rev-vdW-DF2 predicts that the band of the Si-H stretch of SiH2 bonded to N and O (the higher in wavenumber of 2 such; one mode per cell) at the reacting site before the step O-H* + O-SiH2(NEt2)* → (O)2SiH2* + HNEt2 (earlier: SiH2(NEt2)2 binds at O-H and loses NEt2 as HNEt2) on amorphous InGaZnO4 with 6.9 OH per nm² (1.2 nm² cell) (remark: such values missed their lab check in r2SCAN+rVV10; one small patch, and a learned potential made the glass) has a harmonic frequency ω of 2131 cm⁻¹.

DFT (PBEsol) gives polar orthorhombic Hf$_{0.5}$Zr$_{0.5}$O$_2$ (No. 29) with 1.56% of the anions replaced by C and 1.56% of the O sites vacant to balance charge (stress-free, one quasi-random Hf16Zr16CO62 cell, uniform polarization reversal through the tetragonal structure) (remark: the same calculation in r2SCAN+rVV10 missed its lab check; real films switch at far lower fields) an ideal coercive field from the steepest point of the switching energy profile, forward of 10.0 MV/cm and an intrinsic E$_c$ from the steepest slope of the path (backward) of 8.6 MV/cm.

r2SCAN+rVV10 gives an isolated Ta adatom on free-standing 1H-phase monolayer MoS$_2$ with one S vacancy in the top surface, strained biaxially by +4% (tensile) (where it lands from below) (remark: this method missed its lab check) a Δz from the sheet mid-plane (positive upward) of -1.75 Å.

hybrid DFT (HSE06) predicts that the vacancy-Ca pair (V$_{\mathrm{O}}$–Ca$_{\mathrm{Ga}}$) in monoclinic Ga$_2$O$_3$ (on the Ga site with 6 O neighbours at a mean 2.00 Å and the O site with 3 Ga neighbours at a mean 1.87 Å, net spin 1 μB at charge 0 and 0 μB at charge -1, in a metastable form at charge 0) (remark: one charge is never the lowest (negative U)) has a configuration-coordinate difference ΔQ between the q = 0 and q = -1 equilibrium geometries of 3.68 amu^½ Å and a maximum ionic displacement between the 0 and -1 charge states of 0.28 Å.

transition-state theory on r2SCAN+rVV10 gives the reaction N-H* + GeH4 → N-GeH3* + H2 (first ligand exchange) on β-Si$_3$N$_4$(0001) surface with 6.0 NH$_2$/nm² and 6.0 NH/nm² (1.50 nm² cell) (remark: this method missed its lab check on barriers) a log_10 k(300 °C) for barrier crossing by the adsorbed reactant (k in s⁻¹) of -4.4 and a log_10 k(400 °C) for barrier crossing by the adsorbed reactant (k in s⁻¹) of -2.1.

r2SCAN-D4/SMD//B3LYP-D4 gives the reaction of HF with Al(OH)$_2$(H$_2$O)–NH$_2$ (model compound for AlN) that cleaves the Al–N linkage in aqueous solution (3 further explicit waters, etchant at 1 mol/L, a path on which the metal first binds the new group) (remark: this method missed its lab check; the metal has fewer neighbors than in many solids, so may react far more easily than its film; the metal may hold too few waters; ωB97M-V's barriers on metals are below measured ones) an overall free-energy barrier ΔG‡ (25 °C, largest climb from the reactants or any earlier minimum) of 33.3 kJ/mol and a log10 of the Eyring rate constant per bond (s⁻¹) at 25 °C and 1 M etchant of 7.0.

ωB97M-V/SMD//B3LYP-D4 gives the first transition state in the aqueous cleavage of the W-O bond of WO2(OH)-OWO2OH (a cluster model of WO3) by NH2OH (by its O) (3 further explicit waters, etchant at 1 mol/L, a path on which the metal first binds the new group; at this point: W-O forms and H transfer) a W-O Wiberg bond order (forming bond) of 0.14.

HSE06//r2SCAN+rVV10 gives the reaction HF(g) → HF(surface, split or whole) on hexagonal La$_2$O$_3$(0001) + 11.6 HF/nm² (adsorbed on the bare surface) (1.20 nm² cell) (remark: not checked against measurements; a rebuilt layer, which a real surface needn't reach) a ΔE$_r$ averaged over coverage from 0 to this value of -2.09 eV and an average reaction energy from 7.5 per nm² to this coverage of -1.38 eV.

DFT (r2SCAN) gives an O atom (bonded to 3 In and 1 Zn; 3.14 Å from the defect) at interstitial H (charge -1; as a hydroxyl; nearest metals Ga at 2.4 Å, Ga at 2.5 Å, In at 2.6 Å, In at 2.9 Å and Ga at 3.3 Å) in a-In–Ga–Zn–O with cation ratio In:Ga:Zn = 3:2:1 (remark: not checked against measurements; a learned potential made the glass; metals trap two of the electrons, and in HSE06 such forms are almost never as stable as charge +1; without the cell's charged background, about 0.2 eV higher per unit of positive charge; with the core hole its sign may differ) an initial-state ΔBE(O 1s) vs. the O mean in the defect-free film of 0.04 eV and an O 1s binding energy shift without final-state effects, relative to the same atom in the absence of the defect of 0.24 eV.

HSE06-D3(BJ)//r2SCAN+rVV10 gives the reaction O-H* + Sn(iPr)(NMe2)3 → O-Sn(iPr)(NMe2)2* + HNMe2 (first ligand exchange) on α-cristobalite SiO2(101) with 4.9 single silanols per nm² (1.63 nm² cell) a calculated thin-slab band gap with surface states for the starting surface of 7.75 eV, a pre-reaction HOMO level of the slab relative to E$_{vac}$ of -9.20 eV and an E$_{LUMO}$ − E$_{vac}$ of the slab before reaction of -1.44 eV.

rev-vdW-DF2 predicts that solid Ni(C12H28NP2Se)2 (C12H28NP2Se has SMILES CC(C)P(N=P([Se-])(C(C)C)C(C)C)C(C)C) (molecular crystal, space group P21/c, 2 formula units per primitive cell) (remark: this method missed its lab check on differences between like compounds; melting and decomposition are ignored; this method overstates metal-organics' vapor pressures, on average over tenfold; this functional's sublimation energies depend on the pseudopotentials) has a log10(p$_{vap}$/Pa) at 275 °C of 0.9.

r2SCAN ΔSCF on r2SCAN+rVV10 geometries predicts that a C atom (in C5H5; bonded to H and 2 C; C-C 1.39 to 1.43 Å; one of 2 alike) of reacted NiCp2 (split into C5H5Ni (on N) and C5H5 (on Ti)) on TiN(100) (clean surface) (coverage 0.86 per nm²) (remark: its lab check passed, but had no case like this; other products may be lower) has a binding energy of the C 1s photoemission line (zero at the Fermi level, calibrated using one measured line) of 283.90 eV.

r2SCAN on HSE06 geometries predicts that the H-Mg pair (H$_{\mathrm{i}}$–Mg$_{\mathrm{Hf}}$) in ferroelectric orthorhombic HfO$_2$ (charge 0, spin 1/2, about C1 symmetry, nucleus: Hf with 7 O at 2.02 to 2.24 Å, 2.24 Å from the atom with the most spin) (remark: this charge is never the stable one; the electron may be partly the host's own; the isotropic part lacks core polarization) has an isotropic hyperfine coupling constant of ¹⁷⁷Hf of -15.5 MHz and a ¹⁷⁷Hf anisotropic hyperfine parameter b (A∥ = a + 2b) of 0.27 MHz.

LDA on r2SCAN+rVV10 geometries gives a zero-bias junction of w-Al$_{0.67}$Sc$_{0.33}$N(0001) with Ti-terminated TiN(111) on both sides (8 cation planes thick, ordered alloy with zigzag chains of the rarer cation, rock-salt TiN strained to fit the film, abrupt single-domain model, with 1/3 H added for each outermost cation at its top interface, at the top electrode) (remark: the same calculation in r2SCAN+rVV10 missed its lab check; the electrode is strained by up to 5.6%; includes any change in the interface's bonding) a Δφ$_{Bn}$ on switching P from pointing toward the electrode to pointing away from it of -0.64 eV.

ωB97M-V/SMD//B3LYP-D4 gives the third intermediate in the aqueous cleavage of the Si-O bond of Si(OH)F2-OSi(OH)3 (a cluster model of SiO2) by two HF (3 further explicit waters, etchant at 1 mol/L, its parts already together, associative path; at this point: adduct) a Wiberg bond index of the Si–O bond to the leaving group of 0.57, a net atomic charge of the silicon centre from intrinsic atomic orbitals of 1.99 e and a leaving O atom charge (IAO) of -1.04 e.

r2SCAN+rVV10 predicts that the reaction Al-O + H2O → Al-OH + H-O of one molecule with one Al-O bond in amorphous LaAlO3 (at one 1.71 Å bond picked for a low transition state, with the attacked Al bonded to 4 O, and the leaving O to 1 Al and 2 La at angles of 128° and 130° to the bond) (remark: a learned potential made the glass; the attacked bond doesn't fully break) has a calculated supercell bandgap at the Γ point in the transition state of 3.85 eV and a calculated Γ–Γ gap of the periodic cell in the product configuration of 3.96 eV.

DFT (r2SCAN) predicts that the vacancy-Ga pair (V$_{\mathrm{In}}$–Ga$_{\mathrm{In}}$) in bixbyite In$_2$O$_3$ (charge -1, on the In site with 6 O at 2.13 to 2.23 Å) (remark: such values missed their lab check) has an O 1s binding energy shift relative to defect-free bulk in the initial-state approximation (single atom 3.1 Å from the defect centre) of 1.00 eV, an O 1s binding energy shift relative to defect-free bulk in the initial-state approximation (single atom 3.2 Å from the defect centre) of -1.31 eV, an O 1s binding energy shift relative to defect-free bulk in the initial-state approximation (single atom 3.5 Å from the defect centre) of -0.18 eV and an O 1s binding energy shift relative to defect-free bulk in the initial-state approximation (single atom 4.0 Å from the defect centre) of -1.03 eV.

RPBE on rescaled r2SCAN geometries predicts that an additional Cl atom in a-Al$_{60}$Ti$_{40}$ (in one cell, at the most stable site, with nearby atoms Ti 2.31, Ti 2.36, Ti 2.40, Ti 2.43, Al 2.57 Å away, without zero-point energy) (remark: not checked against measurements; the glass itself settled at a site, which makes this unsure; a most stable site has a host atom moved to another place, and a lower one may have been missed; a learned potential made the glass) has a solution energy per atom at the most stable site relative to Cl$_2$ gas of -0.35 eV.

DFT (r2SCAN) gives O interstitial near the amorphous HfO$_2$/amorphous In$_3$GaZn$_2$O$_8$ interface (4.3 Å into the amorphous In3GaZn2O8 from interface 2, bonded to 2 In + 2 Zn at charge +2, bonded to 3 In + 1 Zn at charge -2) (remark: one site in one model; shallow levels aren't counted; includes a wider rearrangement of the stack; the defect moves or rebonds away from this site; its depth differs with its charge) a stable charge state q at E$_F$ = E$_V$ (amorphous In$_3$GaZn$_2$O$_8$) of 2 e and a most stable charge state when E$_F$ lies at the CBM of a-In$_3$GaZn$_2$O$_8$ of -2 e.

r2SCAN+rVV10 gives an In dangling bond (back-bonded to two P and one O) near the Al$_2$O$_3$/In-terminated InP(001) interface (0.5 Å into the InP from interface 1, the upper cation-terminated (001) face of InP against Al2O3, total charge 0, reaction: In• + HCl → In-Cl + H) (remark: one path at one site in one model; the released atom ends up bonded, not free; a higher saddle may be missing; not checked against measurements) an activation barrier in the forward direction of 0.62 eV.

PBEsol ΔSCF on r2SCAN+rVV10 geometries gives a C atom (in C2H6Ga; bonded to 3 H and Ga, and to Al of the surface) of reacted GaMe3 (split into C2H6Ga (on Al and F) and CH3 (on Al)) on AlN (0001) face with adsorbed fluorine (F/top-layer Al atomic ratio = 0.75) (coverage 1.00 per nm²) (remark: its lab check passed, but had no case like this; the slab has an unscreened polarization field; the slab's own field lowers the top's lines by roughly 0.55 eV against the substrate's; other products may be lower) a C 1s core ionization energy (relative to the vacuum level of the surface with no adsorbate, calibrated using one experimental peak) of 290.52 eV.

r2SCAN-D4/SMD//B3LYP-D4 predicts that the aqueous cleavage of the Si-N bond of the silicon oxynitride cluster model Si(OSiH$_3$)(NH$_2$)$_2$-NHSiH$_3$ by two HF (3 further explicit waters, etchant at 1 mol/L, its parts already together, associative path) (remark: this method missed its lab check) has a relative Gibbs energy of the post-reaction complex (25 °C, separated reactants as zero) of -141.2 kJ/mol.

r2SCAN+rVV10//rev-vdW-DF2 predicts that SiH$_3$Cl* scission to SiH$_3$* + Cl* on Si-terminated PtSi (011) (axis convention b < a < c) precovered by 5.1 F nm⁻² (1.58 nm² cell) (remark: the same calculation in rev-vdW-DF2 missed its lab check on clean surfaces' barriers; the surface itself rearranges; the layer rearranges into a higher form than its reference, and a lower one may exist) has a reverse activation energy relative to the separately adsorbed products of 1.36 eV.

r2SCAN+rVV10 predicts that one Cs atom on free-standing monolayer 1H-WSe2 with a vacancy of one W and three of its Se neighbours (cut from the upper face) (where it lands from below) has a Bader charge of Cs of 0.86 e, a μ_Cs (Hirshfeld) of 0.00 Bohr magnetons, a total magnetic moment of 1 Bohr magnetons, a shortest Cs–Se distance d$_{min}$ of 3.68 Å and a shortest Cs–W distance d$_{min}$ of 4.08 Å.

r2SCAN+rVV10 predicts that 4-atom Cu cluster on Cl-covered Si(100)-(2×1), each dimer atom bearing one Cl (lowest form found, unreacted with the surface) (remark: this method missed its lab check; an atom lies within the surface; rests on an intact structure that is metastable against reacting with the surface) has a fragmentation energy into adsorbed clusters of 2 and 2 atoms of 0.88 eV.

ωB97M-V/SMD//B3LYP-D4 with no outer waters predicts that the [Au(HSO$_4$)(H$_2$O)$_3$]2+ cation in aqueous media (square planar, singlet, ligand bound by 1 sulfuryl O, protonated at sulfuryl O; ligand, in any protonation state: sulfate) has a highest occupied molecular orbital (HOMO) energy of -12.211 eV, an energy of the lowest unoccupied molecular orbital (which may be diffuse) of -3.142 eV, a ΔE$_{solv}$ (continuum model) of -1112.1 kJ/mol and a molecular dipole moment referenced to the center of mass of 20.24 D.

optB86b-vdW on r2SCAN geometries predicts that vacancy-mediated migration of W in TaN in P-62m (on Ta's site, paired with a vacancy of Ta) (remark: not checked against measurements; a lower path may be missing; activation energies built on it missed their lab check) has an E$_m$ in the (001) plane of 4.35 eV, an upper limit on the migration energy for diffusion in all three dimensions of 5.51 eV and an energy of the highest solute–vacancy exchange transition state above the lowest-energy solute–vacancy pair of 4.35 eV.

transition-state theory with Eckart tunneling on PW6B95-D3(BJ)//ωB97X-D3(BJ) predicts that the vapor-phase conversion of BBr$_3$ and GeH$_4$ into BHBr$_2$ and GeH$_3$Br by exchange of ligands (remark: not checked against measurements) has a decadic logarithm of the reaction rate constant in cm³ per molecule per second at 100 °C in the high-pressure limit of -24.8, a decadic logarithm of the reaction rate constant in cm³ per molecule per second at 200 °C in the high-pressure limit of -22.4, a decadic logarithm of the reaction rate constant in cm³ per molecule per second at 300 °C in the high-pressure limit of -20.7 and a decadic logarithm of the reaction rate constant in cm³ per molecule per second at 400 °C in the high-pressure limit of -19.5.

harmonic transition-state theory on RPBE//rev-vdW-DF2 gives the reaction Cu(dmap)2* + H* → Cu(dmap)* + Hdmap* on Al/Cu-terminated η2-CuAl(001) (axes b < c < a) (Hdmap: 1-dimethylamino-2-propanol, dmap: 1-dimethylamino-2-propoxide) a base-10 logarithm of the per-site forward rate constant in s⁻¹ at 200 °C and unit coverages of -0.4, a base-10 logarithm of the per-site forward rate constant in s⁻¹ at 300 °C and unit coverages of 2.3, a base-10 logarithm of the per-site forward rate constant in s⁻¹ at 400 °C and unit coverages of 4.2 and a common logarithm of the rate constant of the back reaction in s⁻¹ per site, at 300 °C and unit coverages of 2.1.

r2SCAN+rVV10 on rescaled r2SCAN geometries gives interstitial Ar in TiC in Fm-3m (most stable site, Ar taken from Ar gas) (remark: not checked against measurements; the lowest interstitial has a host atom off its site, which may take a high barrier to reach) a solution energy without ZPE correction of 9.32 eV and a heat of solution with the ZPE correction calculated in r2SCAN of 9.38 eV.

HSE06 ΔSCF on r2SCAN+rVV10 geometries predicts that a Hf atom (in Cl2HHfO; bonded to O and 2 Cl, and to 3 O of the surface) of the adsorbed product of the step O-HfCl3* + H2O → O-HfCl2(OH)* + HCl (earlier: HfCl4 binds at O-H and loses Cl as HCl) on hydroxylated m-ZrO$_2$(001) at a bridging OH coverage of 7.5 nm⁻² (coverage 0.93 per nm²) (remark: its lab check passed, but had no case like this; its calibration, in a metal, may not carry over; the product may have lower forms; less sure for a transition metal in a compound) has a Hf 4f7/2 core ionization energy (relative to the vacuum level of the surface with no adsorbate, calibrated using one experimental peak) of 21.79 eV.

optB88-vdW//rev-vdW-DF2 gives N$_2$H$_4$(ads) → NH$_2$NH(ads) + H(ads) on Ru(0001) at a CO precoverage of 9.8 nm⁻² (1.02 nm² cell) (remark: the same calculation in rev-vdW-DF2 missed its lab check on clean surfaces' barriers; any barrier to entering the layer is left out) a transition-state level on the energy profile, with the gas-phase reactant as zero of -0.99 eV.